First-principles data

PBEsol gives BaNi2Ga5 (Immm) a lowest zone-centre optic mode frequency (negative when imaginary) of 55.23 cm⁻¹.
RPA@r²SCAN predicts that Ti3VC2N2 (No. 166) has an enthalpy of formation of -1.25 eV/atom.
HSE06 predicts that corundum-type Ga2O3 has a unit-cell edge length a of 4.989 angstrom, a unit cell dimension c of 13.46 angstrom, a mass density of 6.437 g/cm3, a mean nearest-neighbour (NN) spacing of 1.926 angstrom, a minimum first-shell distance around O of 1.926 angstrom and a longest O–neighbour distance in the first coordination sphere of 2.078 angstrom. In the lab, Ga2O3 (R-3c) shows a = 4.96, c = 13.42 Å (α, D5_1 type) and a density of 6.44 g/cm³ (alpha).
MACE-MPA-0 (machine-learned potential) predicts that CuRhSnSe4 (No. 74) has a GH of 26.02 GPa, a Young's modulus (Voigt–Reuss–Hill average) of 69.00 GPa, a ν (Hill average) of 0.326, a vL (polycrystal) of 3.956 km s⁻¹, an isotropic aggregate VS of 2.010 km s⁻¹ and a Debye characteristic temperature from elastic data of 238.9 K.